First-principles data

| compound | space group | method | remark | result |
|---|---|---|---|---|
| cubic In4As3Bi | P-43m, #215 | PBEsol | without LO-TO splitting | highest zone-center phonon frequency 197 cm-1 |
| rhombohedral CaGa2P2O7 | R32, #155 | HSE06 | - | density 3.296 g/cm³; mean distance to the nearest neighbour 1.727 Å; lattice constant a 5.038 Å; lattice constant c 24.30 Å; mean distance from the P site to its 3 nearest neighbours 1.631 Å |